{"formula": "an extra Ni atom in amorphous AlN", "case": "charge +2, Fermi level at mid-gap, mean over cells' lowest sites", "xc": "HSE06 on r2SCAN geometries", "remark": "not checked against measurements; a learned potential made the glass", "dissolution energy with respect to a free Ni atom [eV]": -1.91}
{"formula": "incoming H atom adsorbed on Ir(111) with 7.8 Cl per nm² already on the surface", "case": "slab cell with a surface area of 1.03 nm²", "xc": "rev-vdW-DF2", "remark": "the search may have missed a lower arrangement of the layer", "d_min(H–Ir), adsorbate H to surface Ir [angstrom]": 1.59}
{"formula": "amorphous phase of La₂Si₂O₇", "case": "reaction Si-O + HBr → Si-Br + H-O of one molecule with one Si-O bond, attack on the Si of an SiO4 unit at one 1.66 Å bond chosen for a low saddle point, leaving O shared by 2 Si with a bridging angle of 123°", "xc": "r2SCAN on r2SCAN+rVV10 geometries", "remark": "not checked against measurements; a learned potential made the glass; other bonds change too; the search is unsure in glasses with a metal; the molecule is no longer intact at the start", "energy of the pre-reaction complex relative to the gas-phase molecule and the bare glass [eV]": 1.22}
{"formula": "hydroxylated bixbyite Y₂O₃(111) surface with 3.1 bridging OH groups per nm²", "case": "surface Y atom (bonded to 5 O, and to Cl of the adsorbate; 1.2 Å below the adsorbate-free surface's top heavy atom) beside reacted MoO2Cl2 (split into ClMoO2 (on O and Y) and Cl (on Y)), at a coverage of 0.52/nm²", "xc": "r2SCAN ΔSCF on r2SCAN+rVV10 geometries", "remark": "its lab check passed, but had no case like this; other products may be lower; less sure for a transition metal in a compound", "Y 3d5/2 binding energy shift relative to the substrate peak [eV]": 0.15, "initial-state Y 3d5/2 chemical shift referenced to the substrate signal [eV]": 0.14, "final-state contribution to the Y 3d5/2 core-level shift relative to the substrate peak [eV]": 0.01}
{"formula": "clean (1̄11) facet of monoclinic HfO₂", "case": "reaction Zr(NMe2)4 → Zr(NMe2)3* + NMe2* (dissociative adsorption), in-plane supercell area 1.31 nm²", "xc": "r2SCAN+rVV10", "zero-point energy correction to the adsorption energy before reaction [eV]": -0.01}
{"formula": "Ge(111), with one F on each top Ge atom", "case": "etch step (*Ge)3GeF + H(g) → (*Ge)2GeHF + *Ge• (H• breaking the Ge-Ge back bond), 1.25 nm² cell", "xc": "r2SCAN+rVV10", "remark": "this method missed its lab check on barriers; for an etchant aimed at that atom, though a free one may go elsewhere; no saddle was found; semilocal DFT tends to lower or remove radicals' barriers", "E_act (measured from the beginning of the reaction pathway) [eV]": 0.00}
{"formula": "aqueous-phase scission of the Si-O linkage by HF with H₃O⁺ in the Si(CH₃)₂(OH)-OSiH₃ cluster representing a low-κ organosilicate dielectric", "case": "direct mechanism with no adduct intermediate, 3 additional explicit waters, preformed etchant complex at 1 mol/L", "xc": "ωB97M-V/SMD//B3LYP-D4", "remark": "this method missed its lab check; the change with temperature is unreliable", "log10(k_Eyring/s⁻¹) per bond at 80 °C with 1 mol/L pre-associated etchant": -0.5}
{"formula": "zinc-blende ZnSe", "case": "native selenium interstitial (Seᵢ), overall spin moment 1 μB when the defect charge is +1, 0 μB when it is 0", "xc": "HSE06", "configuration-coordinate difference ΔQ between the q = +1 and q = 0 equilibrium geometries [amu^½ Å]": 3.33, "largest shift in atomic position between the relaxed +1 and 0 charge states [angstrom]": 0.18}
{"formula": "a-SiO₂ surface at a coverage of 4.1 OH/nm²", "case": "band of the antisymmetric C-H stretch of CH3 bonded to N (the lower in wavenumber of 2 such; 2 modes per cell) at the reacting site before the step (O)2Hf(NEtMe)2* + H2O → (O)2Hf(NEtMe)(OH)* + HNEtMe (earlier: Hf(NEtMe)4 binds at O-H and loses NEtMe as HNEtMe, then the grafted group loses NEtMe as HNEtMe to another O-H), 1.5 nm² per periodic cell", "xc": "PBEsol", "remark": "not checked against measurements; one small patch, and a learned potential made the glass; rough, from few k-points", "per-cell infrared absorption intensity summed over x and y in the surface plane [km/mol]": 44}
{"formula": "Ru(Me-amd)2(CO)2 adsorbed on Ru/Si-terminated CsCl-type RuSi(110)", "case": "Me-amd: N,N'-dimethylacetamidinate", "xc": "detailed balance with unit sticking on r2SCAN+rVV10//rev-vdW-DF2", "remark": "the same calculation in rev-vdW-DF2 missed its lab check on binding energies", "base-10 logarithm of the desorption rate constant in s⁻¹ at 200 °C": 6.7}
{"formula": "a Se vacancy near the interface of amorphous Al2O3 on monolayer WSe2", "case": "1.5 Å into the monolayer WSe2 from interface 2, at a site bonded to 3 W", "xc": "HISS", "remark": "one site in one model; shallow levels aren't counted", "lowest-energy charge state when the Fermi level lies at the monolayer WSe₂ valence-band edge [e]": 0.00, "equilibrium charge state (EF at the 1L-WSe₂ CBM) [e]": -2}
{"formula": "c-boron nitride", "case": "substitutional zirconium on the boron site (Zr_B), zero net charge, N↑ − N↓ = 1", "xc": "HSE06", "remark": "from a small supercell, whose images affect the defect strongly", "zirconium–nitrogen distance for the 2 closest nitrogen neighbors [angstrom]": 1.89, "zirconium–nitrogen separation for the 3rd to 4th closest neighbouring nitrogen atoms [angstrom]": 1.97}
{"formula": "GaN(0001) surface with Cl at three-quarter coverage with respect to the top Ga layer", "case": "one impact of a neutral 15 eV Ar atom, perpendicular incidence, path 1.42 Å from Cl lying 1.8 Å above the top and 0.16 Å from Ga lying 0.1 Å below the top, slab temperature 0 K, at the time of largest force on the projectile", "xc": "PBEsol on r2SCAN geometries", "remark": "not checked against measurements; one trajectory, not a mean", "potential energy with respect to the substrate at rest and the projectile at infinite separation [eV]": 4.40}
{"formula": "the aqueous cleavage of the Sn-O bond of Sn(CH3)(OH)2-OSn(OH)2CH3 (a cluster model of a tin-oxo resist) by HF", "case": "3 further explicit waters, etchant at 1 mol/L, a path on which the metal first binds the new group", "xc": "PBE0-D3(BJ)/SMD//B3LYP-D4", "remark": "this method missed its lab check; the metal has fewer neighbors than in many solids, so may react far more easily than its film; the metal may hold too few waters; ωB97M-V's barriers on metals are below measured ones; forms with a further bridge, which can be much lower, were left out", "largest free energy barrier at 25 °C measured from the reactants or any preceding minimum [kJ mol⁻¹]": 22.9, "log10 of the reaction rate per bond in 1/s from the Eyring equation at 25 °C with 1 M etchant": 8.8}
{"formula": "ZB gallium(III) arsenide", "case": "beryllium–vacancy complex (Be_Ga–V_Ga), spin magnetic moments of 3 and 2 μB in charge states -1 and -2, respectively, metastable in charge state -1", "xc": "HISS", "remark": "the spin is unsure; the pair isn't bound at some charges; the carrier changes its orbital on the way; from an extrapolated curve; such barriers missed their lab check, and real ones can be far lower", "height of the crossing point above the initial-state minimum in the configuration coordinate diagram, hole capture at q = -2 [eV]": 0.19}
{"formula": "amorphous TiSi2O6", "case": "one Kr atom, at one cell's lowest site, centred 3.05 Å from the nearest atom of the undisturbed glass, closest contact Kr to O 3.16 Å", "xc": "r2SCAN+rVV10", "remark": "not checked against measurements; a learned potential made the glass", "solution energy E_sol (gas-phase reference, negative = bound) [eV]": -0.28, "zero-point correction to the dissolution energy [eV]": 0.01}
{"formula": "bare amorphous Al2O3", "case": "Si atom (in ClH2Si; bonded to 2 H and Cl, and to O of the surface) of reacted SiH2Cl2 (split into ClH2Si (on O) and Cl (on Al)), coverage 0.90 per nm²", "xc": "r2SCAN ΔSCF on r2SCAN+rVV10 geometries", "remark": "its lab check passed, but had no case like this; one small patch, and a learned potential made the glass; other products may be lower", "Si 2p3/2 BE (vs. E_vac of the adsorbate-free surface, one-point calibration to experiment) [eV]": 108.16}
{"formula": "a-In-Zn-O (cation ratio In:Zn = 1:2)", "case": "O atom (neighbours Zn at 2.02 Å (which has 4 O), Zn at 2.04 Å (4 O), In at 2.09 Å (5 O), In at 2.16 Å (6 O)), no defects, quench #1, broadening = 1 eV, energy calibrated to expt. ZnO peak", "xc": "r2SCAN with half a core hole", "remark": "not checked against measurements; a learned potential made the glass", "maximum cross-section σ_max of the 1st of 3 O K-edge absorption peaks [Mb]": 1.18, "O K-edge XAS intensity at the top of peak 2 of 3 (as a cross section) [Mb]": 1.12, "O K-edge absorption cross section at the 3rd of 3 peaks [Mb]": 0.48}
{"formula": "gas-phase ligand exchange between TaH₃(CH₃O)₂ and SiH₄ to form TaH₄(CH₃O) and SiH₃OCH₃", "xc": "ωB97X-D3(BJ)", "newly formed Ta–H bond distance in product 1 [angstrom]": 1.75, "Ta–H Mayer bond order in the first product (new bond)": 0.97, "q_Hirshfeld(Ta) in product 1 [e]": 0.60, "new Si–O bond length in the second product [angstrom]": 1.65, "BO_Mayer(Si–O) of the new bond in product 2": 1.13, "Hirshfeld charge of the silicon atom in the second product [e]": 0.38}
{"formula": "2H-WSe₂ (space group P63/mmc) doped with 2.0×10²¹ cm⁻³ antimony occupying 6.25% of the selenium sites", "case": "layered bulk, neutral dopants in a periodic supercell, undoped r2SCAN+rVV10 lattice parameters, without SOC", "xc": "r2SCAN on r2SCAN+rVV10 geometries", "remark": "not checked against measurements", "host-core-aligned shift of the valence band maximum (VBM) with doping [eV]": 0.124, "fraction of spectral weight preserved at the valence band edge [%]": 95, "Sb character of the VBM [%]": 5.3, "VBM spin splitting (minority − majority) [eV]": 0.032, "CBM shift upon doping, with host-core alignment [eV]": 0.029, "unfolded weight at the conduction band edge Ec [%]": 96}
{"formula": "clean MgO(100) slab", "case": "Si atom (bonded to H and 3 Cl, and to O of the surface) of intact adsorbed SiHCl3, at a coverage of 0.71/nm²", "xc": "HSE06 ΔSCF on r2SCAN+rVV10 geometries", "remark": "not checked against measurements; a bond of the surface opens", "EB(Si 2p3/2) − EB(Si 2p3/2 of gaseous SiHCl₃, site bonded to H and 3 Cl) [eV]": -2.43}
{"formula": "β-Si3N4(0001) with 6.0 NH2 and 6.0 NH per nm²", "case": "reaction N-H* + FeCp2 → N-Fe(C5H5)* + CpH (first ligand exchange), 1.50 nm² cell", "xc": "rev-vdW-DF2//r2SCAN+rVV10", "remark": "not checked against measurements", "E_ads before reaction (negative = bound) [eV]": -0.46, "reaction energy from separated reactants to separated products [eV]": 2.59, "E(separated products, best site found) − E(separated reactants) [eV]": 2.36, "reaction energy to the adsorbed product state, referenced to the separated reactants, before desorption [eV]": 1.37, "energy of desorption of the gaseous product [eV]": 1.21}
{"formula": "amorphous InGaZnO_x (In/Ga/Zn molar ratio 1/2/1)", "case": "Zn atom (bonded to 4 O; to 5 O without the defect; 3.24 Å from the defect) at an O vacancy (charge 0; the missing O was bonded to 1 In and 2 Ga; nearest metals Ga at 1.5 Å, Ga at 1.8 Å, In at 2.9 Å, In at 2.9 Å and Zn at 3.2 Å)", "xc": "HSE06 on r2SCAN geometries", "remark": "such values missed their lab check; a learned potential made the glass", "⁶⁷Zn C_Q [MHz]": 17.3}
{"formula": "layered hexagonal AlN, held flat, with Si substituted on 6.25% of cation sites and 2.08% of cation sites left vacant for charge compensation", "case": "epitaxially strained to the (0001) plane of the wurtzite phase at +3% biaxial strain, single Al₄₄Si₃N₄₈ SQS", "xc": "LDA", "remark": "not checked against measurements", "relative energy (wurtzite film = 0) [meV per formula unit]": 174.5}